First-principles data

Within HSE06+D3, C6Cl4O2 in P21/c, no. 14 (remark: doubtful) is found to have an average electron effective mass of 4.55 mₑ. Rb2SnSb2 in Ibam was studied in DFT (r2SCAN), where its average electron effective mass equals 1.20 mₑ. Within rVV10, ScB2N3 in P63/m (on the lattice of AlB2N3) is found to have an average electron effective mass of 0.70 mₑ. PtGeO in Pca21 was studied in HLE17, where its average electron effective mass equals 0.26 mₑ. Ga2STe2 in Imm2, no. 44 (biaxially strained by -1.5% in the (100) plane) was studied in HLE17, where its average electron effective mass equals 0.22 mₑ. PuK2Cl6 in C2/m, no. 12 was studied in hybrid DFT (HSE06) (remark: doubtful), where its average electron effective mass equals 8.61 mₑ. Ti2SrBaO6 in R3m, no. 160 was studied in hybrid DFT (HSE06), where its average electron effective mass equals 0.77 mₑ. Within TASK, C22H14N2 in P21/c, no. 14 is found to have an average electron effective mass of 1.83 mₑ. Within DFT (r2SCAN), Cs2CdSe2 in Ibam is found to have an average electron effective mass of 0.28 mₑ. Within DFT-LDA, Nb2Ca3O8 in R-3m, no. 166 is found to have an average electron effective mass of 0.47 mₑ. TiMg6O8 in Fm-3m, no. 225 was studied in DFT (r2SCAN) (remark: doubtful), where its average electron effective mass equals 3.05 mₑ. TiCu2BaS4 in I222, no. 23 (at p = 3 GPa) was studied in SCAN, where its average electron effective mass equals 0.73 mₑ. Zn2ScSbO6 in R3, no. 146 was studied in DFT (r2SCAN), where its average electron effective mass equals 0.34 mₑ. Within DFT (PBEsol), Sn3HfO8 in P2, no. 3 (at p = 12 GPa) is found to have an average electron effective mass of 0.30 mₑ. Within DFT (PBEsol), TiHgK2Se4 in I-42m, no. 121 is found to have an average electron effective mass of 1.93 mₑ. Within r²SCAN+rVV10, C10H14O4Pt in P-1, no. 2 (biaxially strained by -1.6% in the (001) plane) is found to have an average electron effective mass of 2.28 mₑ.